[r2SCAN+SOC] Cr2VSe4 [C2/m, monoclinic]: Cr orbital moment for magnetization along [0.08 1 −0.99] = 0.004 Bohr magnetons, V orbital moment for magnetization along [0.08 1 −0.99] = -0.010 Bohr magnetons, Cr orbital moment for magnetization along [−0.17 1 0.09] = 0.004 Bohr magnetons, V orbital moment for magnetization along [−0.17 1 0.09] = -0.013 Bohr magnetons
[DFT-r2SCAN] CaRhAuGa2 [P4/nmm, tetragonal], 197Au Mössbauer spectrum: Au quadrupole splitting = 1.48 mm/s, electric field gradient Vzz at Au = 14.0 ×10²¹ V/m², ηQ(Au) = 0.00